Within WC, PbCdAs<sub>2</sub> (Ama2) is found to have a DOS within ~0.4 eV of E<sub>F</sub> of 0.202 states/eV per atom.
Within PBEsol, Nb<sub>2</sub>O<sub>5</sub> (Pmma) (+2% isotropic strain within the (001) plane) is found to have a m<sub>e</sub>* of 0.53 m₀. In experiments on Nb2O5 (α), the electron mass is 4 m_e (oxygen-deficient, n-type, Seebeck effect).
Within PET-MAD-S 1.6 (machine-learned potential), InB<sub>2</sub>NSb<sub>2</sub> (P3m1) (fixed GaB<sub>2</sub>NSb<sub>2</sub> cell) is found to have an arithmetic mean of the Voigt and Reuss shear moduli of 44.51 GPa, a VRH Young's modulus of 120.8 GPa, a single-crystal elastic constant C11 of 241.9 GPa, a single-crystal elastic constant C12 of 91.84 GPa, a single-crystal elastic constant C13 of 76.68 GPa and a single-crystal elastic constant C33 of 296.9 GPa.
AgAuLu (I4mm) was studied in HSE06, where its lowest ω<sub>opt</sub>(Γ) (< 0 if imaginary) equals 95.30 1/cm.
MnMoWV (F-43m) was studied in r²SCAN, where its calculated band gap E<sub>g</sub> equals 0.00 eV.
Within r²SCAN+D3(BJ), Si<sub>2</sub>H<sub>2</sub>Cl<sub>4</sub> (P2<sub>1</sub>/c) is found to have an average volume per atom of 23.0 Å³ per atom.
Within HSE06, CdAg<sub>2</sub>SiO<sub>4</sub> (I-4) is found to have a calculated band gap E<sub>g</sub> of 1.23 eV.
HfFeBC (P4/nmm) (+4.5% biaxial strain in the (001) plane, other dimensions held) was studied in PBEsol (remark: not the ground state), where its E<sub>strain</sub> equals 70.30 meV per atom and its average in-plane stress (σ<sub>xx</sub> + σ<sub>yy</sub>)/2 (tensile > 0) equals 21.61 GPa.